crystal & symmetry & system & functional & result \\
\hline
BaSrTi$_2$O$_6$ & P4/mmm, #123 & 1 + 1 superlattice & SevenNet-l3i5 (machine-learned potential) & atomic volume 12.7 A^3/atom \\
AlGaPAs & P$\bar{4}$m2, #115 & 4 + 4 superlattice & MACE-MPA-0 (machine-learned potential) & atomic volume 22.1 A^3/atom \\
TiNbRu$_2$ & P4/mmm, #123 & - & MACE-MPA-0 (machine-learned potential) & atomic volume 15.3 A^3/atom \\
wolframite-type ScTaO$_4$ & - & - & DFT (PBE) & calculated bandgap 4.35 eV \\